Co3H2K2O10V2 (C2/m) by HSE => largest local magnetic moment (spin contribution) 2.694 μ_B